First-principles data

Within HSE06@PBE, an atomically thin sheet of MoSSe [P-3m1] (1 monolayer) (remark: doubtful) is found to have an ionization potential of 6.18 eV.

a (110)-oriented B2 cesium hydride surface (t_film = 10.9 Å) was studied in HSE06, where its ionization potential equals 3.46 eV.

Within PBE, a (11-20)-oriented CuPt-ordered Al0.5Ga0.5As surface (t_film = 6.0 Å) is found to have an ionization potential of 5.16 eV.

Within PBEsol, a (11-20)-oriented ordered Sn0.5Ge0.25Si0.25 surface [P3m1] (4.2 Å thick hydrogen-passivated film) is found to have an ionization potential of 5.33 eV.